Calculated properties

Q: What does r²SCAN on HSE06 geometries give for the Sc_Hf–N_O center in baddeleyite-type hafnia (charge +1, spin 1/2, on the O site with 3 Hf at a mean 2.08 Å, about C1 symmetry, nucleus: Hf with 7 O at 2.03 to 2.25 Å, 3.09 Å from the atom with the most spin)?
A: The net spin on the atom (in its Voronoi cell) is 0.011 electrons.

Task: estimate the r²SCAN-D4 on a saddle from the learned potential OrbMol-v2 result for the protolytic elimination of H₂ from RhH(CO)₄ + HBr to form RhBr(CO)₄ in the gas phase (remark: not checked against measurements; DFT didn't confirm this saddle).
Answer: transition-state electronic energy relative to the separated reactants (singlet path) 126.8 kJ/mol

Q: What does r²SCAN ΔSCF on r²SCAN+rVV10 geometries give for a C atom (bonded to 3 H and C; one of 2 alike) of intact adsorbed AlMe2(OiPr) on bare NiSi(010), in the setting Pnma, whose b is the shortest axis (coverage 0.44 per nm²) (remark: its lab check passed, but had no case like this; the thin slab distorts; the surface is metastable, as it has a lower form; at best metastable, as a reacted form is lower)?
A: The core-level C 1s binding energy (from the Fermi level, calibrated to one measured line) is 285.05 eV.

Task: estimate the harmonic transition-state theory on r²SCAN+rVV10//rev-vdW-DF2 result for the reaction Ti(CH3)2Cp2* + H* → Ti(CH3)2(Cp)* + CpH* on Si/Ti-terminated Ti5Si3(0001) (remark: the same calculation in rev-vdW-DF2 missed its lab check on barriers; run without spin, with rev-vdW-DF2's change with spin added; the program warned about an electronic state; a much lower path may exist; only an estimate, as no saddle converged).
Answer: log10 of the forward rate constant in s⁻¹ (200 °C, per site at unit coverages) -8.8, log10 of the forward rate constant in s⁻¹ (300 °C, per site at unit coverages) -5.1, log10 of the forward rate constant in s⁻¹ (400 °C, per site at unit coverages) -2.4 and log10 of the backward rate constant in s⁻¹ (300 °C, per site at unit coverages) -14.2